Simulation summary

Crystal; Space group; System; Functional; Remark; net reaction energy per atom removed [eV]
GaF3(01-12) at its sixfold site; -; reaction Ga* + 3 F* + HBr(g) → Ga vacancy + GaF2Br(g) + HF(g) at a top Ga atom (originally bonded to 6 F), 2.01 nm² cell; HSE06-D3(BJ)//r2SCAN+rVV10; r2SCAN+rVV10 missed its lab check on which materials etch; 3.47
YF3(010) with one added YF3 unit; -; reaction Y* + 3 F* + 3 Hacac(g) → Y(acac)3(g) + 3 HF(g) at the added Y atom (originally bonded to 6 F), 1.66 nm² supercell; r2SCAN+rVV10; this method missed its lab check on which materials etch; 2.11
fluorinated MgO(111), with 13.1 F per nm²; -; reaction Mg* + 2 F* + Al(CH3)3(g) → Mg vacancy + MgF(CH3)(g) + AlF(CH3)2(g) at a top Mg atom (originally bonded to 3 O and 3 F), 1.22 nm² supercell; HSE06-D3(BJ)//r2SCAN+rVV10; r2SCAN+rVV10 missed its lab check on which materials etch; 7.00
NiCl2(10-14) with one added NiCl2 unit; -; reaction Ni* + 2 Cl* + HI(g) → NiClI(g) + HCl(g) at the added Ni atom (originally bonded to 4 Cl), 1.44 nm² supercell; rev-vdW-DF2//r2SCAN+rVV10; r2SCAN+rVV10 missed its lab check on which materials etch; 0.78
chlorinated monoclinic HfO2(-111), with 9.2 Cl per nm²; -; reaction Hf* + 4 Cl* + 3 NH3(g) → Hf vacancy + HfCl(NH2)3(g) + 3 HCl(g) at a top Hf atom (originally bonded to 4 O and 3 Cl), 1.31 nm² cell; r2SCAN+rVV10; "this method missed its lab check on which materials etch; includes the strain of a crowded layer; may include a rearrangement of the surface"; 4.51
bulk LaCl3; P63/m; etch reaction LaCl3(s) + 3 H2O(g) → La(OH)3(g) + 3 HCl(g); ωB97M-V//r2SCAN+rVV10; only r2SCAN+rVV10 has a lab check's verdict; 5.73
ScF3(s); Pm-3m; etch reaction ScF3(s) + 3 CH3SH(g) → Sc(SCH3)3(g) + 3 HF(g); RPBE//r2SCAN+rVV10; only r2SCAN+rVV10 has a lab check's verdict; 5.53
FeCl2(s); C2/m; etch reaction FeCl2(s) + 2 CO(g) → FeCl2(CO)2(g); HSE06-D3(BJ)//r2SCAN+rVV10; only r2SCAN+rVV10 has a lab check's verdict; 1.02